Computed values

ωB97M-V//ωB97X-D3(BJ) predicts that the gas-phase dissociative ionization e⁻ + HfF4(PMe3) → HfF3(PMe3) + F⁺ + 2 e⁻ (remark: not checked against measurements) has a thermochemical threshold energy at 0 K of 24.42 eV.

ωB97M-V//ωB97X-D3(BJ) gives the Ru(OAc)⁺ + OAc + 2e⁻ channel in electron ionization of gas-phase Ru(OAc)₂ (remark: not checked against measurements) a thermochemical threshold energy at 0 K of 11.94 eV.

r2SCAN-D4//ωB97X-D3(BJ) predicts that the gas-phase dissociative ionization e⁻ + MeOCH2CH2OMe → CH2OMe⁺ + CH2OMe + 2 e⁻ (parent molecule: 1,2-dimethoxyethane) has a thermochemical threshold energy at 0 K of 10.30 eV.

ωB97M-V//ωB97X-D3(BJ) gives the gas-phase dissociative ionization e⁻ + Htfac → CF3C(OH)CHCO⁺ + CH3 + 2 e⁻ (parent molecule: trifluoroacetylacetone (enol)) a thermochemical threshold energy at 0 K of 10.69 eV.

PBE0-D3(BJ)//ωB97X-D3(BJ) gives H⁻ formation from gaseous GeHI₃ by electron-induced ion-pair dissociation, leaving GeI₃⁺ (remark: not checked against measurements) a thermochemical threshold energy at 0 K of 9.84 eV.

ωB97M-V//ωB97X-D3(BJ) gives the gas-phase dissociative electron attachment e⁻ + GaH2(NMe2) → GaH2 + NMe2⁻ (remark: not checked against measurements) a thermochemical threshold energy at 0 K of 2.93 eV.

ωB97M-V//ωB97X-D3(BJ) gives the gas-phase DEA reaction CuCl(N₂) + e⁻ → Cu(N₂)⁻ + Cl (remark: not checked against measurements) a thermochemical threshold energy at 0 K of 3.62 eV.

PBE0-D3(BJ)//ωB97X-D3(BJ) predicts that the gas-phase dissociative ionization e⁻ + Pt(CO)2(NH3) → Pt(CO)2 + NH3⁺ + 2 e⁻ (remark: not checked against measurements) has a thermochemical threshold energy at 0 K of 10.53 eV.

r2SCAN-D4//ωB97X-D3(BJ) predicts that the ClF + F⁻ channel of DEA to gaseous ClF₂ (remark: not checked against measurements) has a thermochemical threshold energy at 0 K of -1.99 eV.

PBE0-D3(BJ)//ωB97X-D3(BJ) predicts that O⁻ formation from gaseous SnOF₂ by electron-induced ion-pair dissociation, leaving SnF₂⁺ (remark: not checked against measurements) has a thermochemical threshold energy at 0 K of 11.41 eV.

r2SCAN-D4//ωB97X-D3(BJ) gives the gas-phase dissociative ionization e⁻ + InF3(SMe2) → InF2(SMe2) + F⁺ + 2 e⁻ (remark: not checked against measurements) a thermochemical threshold energy at 0 K of 22.15 eV.

B2GP-PLYP-D3(BJ)//ωB97X-D3(BJ) predicts that the gas-phase dissociative electron attachment e⁻ + BMe2(OH2) → BMe(OH2) + CH3⁻ (remark: not checked against measurements; a ligand is only loosely held, with no true bond) has a thermochemical threshold energy at 0 K of 3.23 eV.

CCSD(T)//ωB97X-D3(BJ) predicts that the gas-phase DEA reaction PH₂(SiH₃) + e⁻ → PH(SiH₃)⁻ + H (remark: not checked against measurements) has a thermochemical threshold energy at 0 K of 1.59 eV.

PBE0-D3(BJ)//ωB97X-D3(BJ) predicts that the ionizing collision of an electron with a free AsH₂(SH) molecule producing AsH(SH) + H⁺ + 2e (remark: not checked against measurements) has a thermochemical threshold energy at 0 K of 16.41 eV.

PBE0-D3(BJ)//ωB97X-D3(BJ) predicts that the gas-phase DEA reaction BBr₂I + e⁻ → BBrI⁻ + Br (remark: not checked against measurements) has a thermochemical threshold energy at 0 K of 2.56 eV.

B2GP-PLYP-D3(BJ)//ωB97X-D3(BJ) predicts that the gas-phase ion-pair formation e⁻ + MoO2MeCl → MoO2Me⁺ + Cl⁻ + e⁻ (remark: not checked against measurements) has a thermochemical threshold energy at 0 K of 9.44 eV.

B2GP-PLYP-D3(BJ)//ωB97X-D3(BJ) gives the reaction GeCl₂(OH₂)(g) + e⁻ → GeCl(OH₂)⁻(g, weakly bound fragment complex) + Cl(g) (remark: not checked against measurements) a thermochemical threshold energy at 0 K of 2.90 eV.

CCSD(T)//ωB97X-D3(BJ) predicts that the gas-phase dissociative electron attachment e⁻ + HfMeF → HfMe⁻ + F (remark: not checked against measurements; the spin-orbit correction may lower a closed shell slightly too much) has a thermochemical threshold energy at 0 K of 6.79 eV.

CCSD(T)//ωB97X-D3(BJ) predicts that the gas-phase dissociative ionization e⁻ + FeCpH → FeCp + H⁺ + 2 e⁻ (remark: not checked against measurements; a ground state's spin is unsure) has a thermochemical threshold energy at 0 K of 16.73 eV.

CCSD(T)//ωB97X-D3(BJ) gives the reaction CoOBr(g) + e⁻ → CoO⁺(g) + Br(g) + 2e⁻ (remark: not checked against measurements) a thermochemical threshold energy at 0 K of 12.13 eV.

B2GP-PLYP-D3(BJ)//ωB97X-D3(BJ) predicts that the gas-phase ion-pair formation e⁻ + Ge(SiCl3)Cl3 → Ge(SiCl3)Cl2⁺ + Cl⁻ + e⁻ (remark: not checked against measurements) has a thermochemical threshold energy at 0 K of 8.03 eV.

r2SCAN-D4//ωB97X-D3(BJ) predicts that the gas-phase dissociative electron attachment e⁻ + Ni(EtCp)F → NiF + EtCp⁻ (remark: not checked against measurements; an electronic state is unsure) has a thermochemical threshold energy at 0 K of 2.28 eV.

r2SCAN-D4//ωB97X-D3(BJ) gives the gas-phase dissociative ionization e⁻ + CoF2(NH2) → CoF(NH2) + F⁺ + 2 e⁻ (remark: not checked against measurements; an electronic state is unsure) a thermochemical threshold energy at 0 K of 21.40 eV.

r2SCAN-D4//ωB97X-D3(BJ) gives the gas-phase dissociative electron attachment e⁻ + ZnMe(CH2SiMe3) → ZnMe⁻ + CH2SiMe3 (remark: not checked against measurements) a thermochemical threshold energy at 0 K of 2.26 eV.

ωB97M-V//ωB97X-D3(BJ) predicts that the gas-phase DEA reaction MnCl(CO)₄ + e⁻ → Mn(CO)₄⁻ + Cl (remark: not checked against measurements; far from the other functionals; the double hybrid and the other functionals disagree) has a thermochemical threshold energy at 0 K of 2.08 eV.

CCSD(T)//ωB97X-D3(BJ) predicts that the gas-phase dissociative ionization e⁻ + Mo(CO)(NH3) → Mo(CO) + NH3⁺ + 2 e⁻ (remark: not checked against measurements) has a thermochemical threshold energy at 0 K of 11.32 eV.

ωB97M-V//ωB97X-D3(BJ) predicts that the reaction SiH₃(NH₂)(g) + e⁻ → SiH₂(NH₂)⁺(g) + H(g) + 2e⁻ (remark: not checked against measurements) has a thermochemical threshold energy at 0 K of 10.44 eV.

PBE0-D3(BJ)//ωB97X-D3(BJ) predicts that the capture of a free electron by vapor-phase CH₂(SiCl₃)₂ with dissociation to SiCl₃CH₂⁻ + SiCl₃ (parent molecule: bis(trichlorosilyl)methane) (remark: not checked against measurements) has a thermochemical threshold energy at 0 K of 1.75 eV.

ωB97M-V//ωB97X-D3(BJ) gives the gas-phase dissociative electron attachment e⁻ + WMe6 → WMe5 + CH3⁻ (remark: not checked against measurements) a thermochemical threshold energy at 0 K of 1.45 eV.

PBE0-D3(BJ)//ωB97X-D3(BJ) predicts that the gas-phase dissociative ionization e⁻ + ZrMe → Zr⁺ + CH3 + 2 e⁻ (remark: not checked against measurements; a ground state's spin is unsure; an atom's spin-orbit lowering may be too small) has a thermochemical threshold energy at 0 K of 9.07 eV.

ωB97M-V//ωB97X-D3(BJ) predicts that the gas-phase dissociative electron attachment e⁻ + NbOF2 → NbOF + F⁻ (remark: not checked against measurements) has a thermochemical threshold energy at 0 K of 3.02 eV.

PBE0-D3(BJ)//ωB97X-D3(BJ) predicts that Cl⁻ formation from gaseous ScFCl₂ by electron-induced ion-pair dissociation, leaving ScFCl⁺ (remark: not checked against measurements) has a thermochemical threshold energy at 0 K of 8.71 eV.